Calculations on half-Heusler FeTaSb [F-43m, #216] (+1% biaxial strain in the (001) plane) with GLLB-SC (remark: doubtful) yield a mean electron mass of 0.38 electron masses. Experimentally, unstrained TiO2 (anatase, I41/amd) has an electron mass of 1 m_e (approximate). With DFT (PBE), we obtain for TiO2 [P21/c, #14] (on the lattice of ZrO2) a mean electron mass of 1.43 electron masses. With DFT (PBE), we obtain for HfSi2O6 [C222, #21] (+1.5% shear strain between [001] and [100]) a mean electron mass of 0.58 electron masses. Calculations on ordered Ga0.5Al0.5Sb0.25As0.75 [Fmm2, #42] (+5.4% shear strain between [001] and [010]) with DFT (PBEsol) yield a mean electron mass of 0.13 electron masses. Calculations on kesterite-type SnCu2MgS4 (+0.75% uniaxial strain along [001]) with GLLB-SC yield a mean electron mass of 0.19 electron masses. With DFT (r2SCAN), we obtain for vacancy-ordered double perovskite Cs2GeCl6 (on the lattice of Cs2SnCl6) a mean electron mass of 0.73 electron masses. Calculations on ordered CuAl0.5Ga0.5O2 [Imm2, #44] (+1% biaxial strain in the (001) plane, other dimensions held) with DFT (r2SCAN) yield a mean electron mass of 0.55 electron masses. With GFN1-xTB (tight binding), we obtain for ordered W0.5Mo0.5S2 [Pmma, #51] (remark: doubtful: it relaxed to a cell whose proportions differ from the given one's by over 8%) a mean electron mass of 1.05 electron masses. With rev-vdW-DF2, we obtain for ZrS2 [Pca21, #29] a mean electron mass of 0.83 electron masses. Calculations on ordered InSe0.5S0.5 [P-6m2, #187] with PBE+D3 yield a mean electron mass of 0.09 electron masses. Calculations on ordered In0.25Ga0.25Al0.5As0.25P0.5Sb0.25 [Pm, #6] (+1.5% shear strain between [001] and [010]) with MS2 yield a mean electron mass of 0.18 electron masses. With DFT (PBEsol), we obtain for NaO3Cl [P21/m, #11] a mean electron mass of 2.41 electron masses. Calculations on AlBN2 [Pmm2, #25] with rev-vdW-DF2 yield a mean electron mass of 0.46 electron masses. Calculations on calcite-type ScBO3 with DFT (PBE) yield a mean electron mass of 1.56 electron masses. With r2SCAN+D3(BJ), we obtain for HfPtS4 [P2/m] (-1.5% biaxial strain in the (100) plane) a mean electron mass of 0.43 electron masses. With DFT (PBE), we obtain for Al2B2N3P [Cm, #8] a mean electron mass of 0.48 electron masses.